We ran r²SCAN+U on Fe5(OH)4F6 (No. 2) and found that its net moment is 0.63 μB/atom.
We ran DFT (r2SCAN) on Sc2MnIr (Fm-3m) and found that its net moment is 0.99 μB/atom.
When scheelite-type PbMoO4 is calculated with DFT (r2SCAN), the net moment is 0.00 μB/atom.
We ran r²SCAN+U on NiPdF4 (No. 113) and found that its net moment is 0.00 μB/atom.
When SrZrAsH (No. 129) is calculated with DFT (PBEsol), the net moment is 0.00 μB/atom.
When GdWB3 (P21/m) is calculated with DFT (PBE), the net moment is 0.00 μB/atom.
We ran DFT (r2SCAN) on Na3Si5B3O16 (No. 4) and found that its net moment is 0.00 μB/atom.
We ran r²SCAN+rVV10 on CuCrZrSe4 (No. 91) and found that its net moment is 0.00 μB/atom.
We ran DFT (r2SCAN) on CsNaCu6S4 (No. 8) and found that its net moment is 0.00 μB/atom.
We ran DFT (PBE) on CaAuP (P63/mmc) and found that its net moment is 0.00 μB/atom.
When Mn3BeAlSi4 (Fdd2) is calculated with DFT (PBE), the net moment is 0.00 μB/atom.
When CsPb2I2Cl3 (No. 15) is calculated with DFT (PBE), the net moment is 0.00 μB/atom.
We ran DFT (r2SCAN) on Co2(OH)3Br (R-3m) (remark: the magnetic order is undecided) and found that its net moment is 0.33 μB/atom.
We ran r²SCAN+rVV10 on TlTaSe3 (No. 36) and found that its net moment is 0.00 μB/atom.
We ran DFT (r2SCAN) on HfTa4Si (No. 156) and found that its net moment is 0.00 μB/atom.
We ran hybrid DFT (HSE06) on K3Cu2O4 (No. 63) and found that its net moment is 0.00 μB/atom.
We ran DFT (r2SCAN) on hexagonal WC (No. 187) and found that its net moment is 0.00 μB/atom.
When FeMo2O4 (Cmcm) is calculated with r²SCAN+U, the net moment is 0.00 μB/atom.
We ran DFT (r2SCAN) on Na3CuF5 (No. 15) (remark: the magnetic order is undecided) and found that its net moment is 0.11 μB/atom.
When La2Lu3P4 (No. 166) is calculated with DFT (PBE), the net moment is 0.00 μB/atom.
We ran DFT (r2SCAN) on LiLa3Se5 (No. 193) and found that its net moment is 0.00 μB/atom.
When Hf(CN2)2 (Pn-3m) is calculated with DFT (PBE), the net moment is 0.00 μB/atom.
When MnNbO4 (No. 109) is calculated with PBE+U, the net moment is 0.67 μB/atom.
We ran DFT (PBE) on Pd3Pt3Ga2Si (No. 189) and found that its net moment is 0.00 μB/atom.